First-principles data

Compound & Case & Method & Remark & Decadic logarithm of the uptake rate ratio r(W(110))/r(SiO$_2$) at 150 °C & Decadic logarithm of the uptake rate ratio r(W(110))/r(SiO$_2$) at 250 °C \\
\hline
bare W(110) as against amorphous SiO$_2$ with 4.1 × 10¹⁴ OH/cm² & initial uptake of tetrakis(dimethylamido)zirconium after the inhibitor (dimethylamino)trimethylsilane (100 Pa; a layer with a one-molecule gap in each cell wherever it stays), precursor gas at 10 Pa & transition-state theory on rev-vdW-DF2//r2SCAN+rVV10 (no better than guessing on published processes) & this method missed its lab check on sticking probabilities; first steps on ideal surfaces, not a film's selectivity; one patch of a glass that a learned potential made; the slab has a lower form; this approach missed its lab check on selectivity; uptake on SiO2 is rough & 6.7 & 7.2 \\